r2SCAN predicts that C solute at the Σ9 (114)[1$\bar{1}$0] STGB in bcc Mo (interstitial solute, areal density 4.75 nm⁻²) has a closest C-Mo approach of 2.18 angstrom, a Bader charge of the C solute of -1.55 e and an additional expansion perpendicular to the boundary plane vs. the clean boundary of 0.15 angstrom.